formula & symmetry & system & method & result & experiment \\
\hline
Fe5AlB4 & Pmmm & (111) surface & r2SCAN & WF 4.91 eV & - \\
tetragonal CdCu₂HfS₄ & No. 82 & - & r2SCAN & net magnetic moment μ 0.00 μB/atom & - \\
rhombohedral Ca₅Ga₇Ni₆Rh₆ & No. 166 & - & r2SCAN & crystal density 7.07 g cm⁻³; energy relative to competing phases 43 meV/atom; cohesive energy 4.33 eV atom⁻¹; D(E_F) 0.51 per eV per atom & - \\
rhombohedral GaS & No. 166 & - & r2SCAN+rVV10 & formation enthalpy -0.77 eV atom⁻¹ & GaS (P63/mmc): formation enthalpy = -46.4 kcal/mol (298 K, combustion calorimetry) \\
GdSn22TaO48 & Cmm2 & - & r2SCAN & crystal density 7.02 g cm⁻³; energy relative to competing phases 20 meV/atom; cohesive energy 5.04 eV atom⁻¹ & - \\
Cs2Cu2MgI6 & P21/m & - & the study of doping limits (r2SCAN+rVV10, against HSE06's band edges) & depth of the n-type pinning level below the bottom of the conduction band 2.47 eV & - \\
tetragonal HfSi & No. 139 & - & r2SCAN & theoretical E_g 0.00 eV & - \\
orthorhombic BaSe₃Zr & No. 62 & - & r2SCAN+rVV10 & net magnetic moment μ 0.00 μB/atom & - \\
rhombohedral HfN₄Si₂ & No. 166 & - & r2SCAN+rVV10 & volume per atom 10.9 Å³ per atom & - \\
Ti2Cd2B3 & P-3m1 & - & r2SCAN+rVV10 & crystal density 6.72 g cm⁻³; energy relative to competing phases 11 meV/atom; cohesive energy 5.22 eV atom⁻¹; D(E_F) 0.18 per eV per atom & - \\
orthorhombic BaCu₂S₄Ti & No. 17 & - & r2SCAN+rVV10 & formation enthalpy -1.35 eV atom⁻¹ & - \\
monoclinic ordered CuHg₀.₅Zn₂.₅AlTe₅ & No. 5 & - & a fit to the RPA's screening (on r2SCAN's bands) & screening wavenumber 1.16 Å⁻¹ & - \\